DFT results

crystal, symmetry, case, functional, remark, result, experiment
Cs2InCrI5Cl, I4mm, -, PBEsol, not the ground state; doubtful: the cell and its end members may not have kept one structure, energy relative to the composition-weighted average of Cs2InCrCl6 and Cs2InCrI6 in their Fm-3m forms 7.173 meV atom⁻¹, -
PbZrO3 (lead zirconium oxide), Imma, "neutral Pb on the Zr site, 30-atom cell", HISS, -, calculated maximum bandgap in the neighbourhood of the Fermi energy 3.666 eV; calculated HOMO-LUMO gap 3.666 eV, -
LaIBr, P2_1/m, -, r2SCAN+D3(BJ), -, a 7.275 Å; unit-cell parameter b 4.211 Å; c-axis length 7.256 Å; ρ 5.165 g/cm³; mean nearest-neighbor separation 3.096 Å; mean interatomic distance between lanthanum and its 6 nearest neighbouring atoms 3.139 Å, -
TaNbCN, P3m1, "neutral Nb vacancy defect (site 3 of 3), 48-atom cell, from the pure elements", rev-vdW-DF2, doubtful: it includes the strain energy of another functional's geometry, ΔEf 4.05 eV, -
Sc3AlO6 (scandium aluminum oxide), C2/m, "neutral O vacancy defect (3-fold site), 40-atom cell, from the pure elements", HSE06, doubtful: it includes the strain energy of another functional's geometry, ΔEf 6.49 eV, -
V3Ni2Ir intermetallic, C2/m, -, PBEsol, -, density of states within about 0.4 eV of the Fermi energy 0.885 states/eV per atom; energy relative to the composition-weighted average of VIr and VNi in their P4/mmm forms -26.88 meV atom⁻¹, -
GaAlSb2 (gallium aluminum antimonide), Pmm2, "Cd replacing Ga (site 3 of 3), 1 in 6", r2SCAN, -, "a 4.334 Å; unit-cell parameter b 4.372 Å; c-axis length 18.71 Å; ⟨dNN⟩ (dopant site, 4-fold coordination) 2.785 Å; atomic volume change ΔΩ/Ω0 1.320 %", -
Sc3CoIn2 intermetallic, P4/mmm, "neutral Sc vacancy defect (12-fold site), 24-atom cell", HSE06, doubtful, density of states within about 0.4 eV of the Fermi energy 0.296 states/eV per atom, -
NbRhSb (niobium rhodium antimonide), F-43m, "(110) slab, 10.9 Å film", LDA, doubtful: it includes the strain energy of another functional's geometry, specific surface energy 1.40 J/m2, -
Ge3Te4, -, "(001)-cut slab, about 12 Å thick, with Se for the outermost Te", PBEsol, doubtful, density of states within about 0.2 eV of the Fermi energy 0.441 states/eV per atom, -
21R-SiC, R3m, "Pd substituting for Si (site 7 of 7), 4.76% Pd", revM11, doubtful, calculated maximum bandgap in the neighbourhood of the Fermi energy 4.415 eV; calculated HOMO-LUMO gap 4.415 eV, "undoped SiC (21R, R3m): band gap = 2.86 eV (exciton energy gap, at 4.2 or 6 K)"
Sr2N2Cl(010), C2/c, 8.1 Å film, r2SCAN, -, mean nearest-neighbor separation 2.090 Å; geometric slab thickness excluding atomic radii 6.903 Å; shortest interatomic distance 1.254 Å, -
Ta3NbV2C6 (tantalum niobium vanadium carbide), P3m1, "neutral C vacancy defect (site 4 of 6), 48-atom cell, from the pure elements", PBEsol, doubtful, ΔEf 0.19 eV, -
Fe5Ir, Cmmm, "(010) surface, 13.0 Å film", r2SCAN, -, E_vac − EF 3.59 eV, -
KNaNbOF5, P4/nmm, "neutral Na vacancy defect, 36-atom cell", PBEsol, -, total magnetic moment per cell 1 Bohr magnetons; maximum local spin moment 0.243 Bohr magnetons, -
CsNa2CuO2 (cesium sodium copper oxide), I4/mmm, "neutral Cu vacancy defect, 30-atom cell, from the pure elements", HSE06, doubtful: it includes the strain energy of another functional's geometry, ΔEf 2.33 eV, -
BaCaIr2N2 (barium calcium iridium nitride), P-4m2, "neutral Ir vacancy defect, 24-atom cell", HSE06, -, density of states within about 0.4 eV of the Fermi energy 0.187 states/eV per atom, -
NiBi2F8 (nickel bismuth fluoride), -, "Sn replacing Bi in a sheet, 1 in 6", LDA+U, not the ground state, total magnetic moment per cell 7 Bohr magnetons; maximum local spin moment 1.794 Bohr magnetons, -
W7Cr6 intermetallic, R-3m, "(10-11) slab, 8.2 Å film", MACE-MPA-0 (machine-learned potential), -, specific surface energy 2.97 J/m2, -
W3S2Te2Se2, Imm2, -, r2SCAN+rVV10, -, ΔHf -0.50 eV per atom, -
Y2GeCl2, R-3m, "sheet, 2 layers", rVV10, -, ionisation energy 4.41 eV, -
rocksalt PbPo(001), -, 16.4 Å film, r2SCAN, -, specific surface energy 0.20 J/m2, -
Li2GeSO2, Cc, -, r2SCAN, -, ΔHf -1.62 eV per atom, -
AlSiP3, Pnma, -, r2SCAN, -, calculated maximum bandgap in the neighbourhood of the Fermi energy 0.528 eV; calculated HOMO-LUMO gap 0.528 eV, -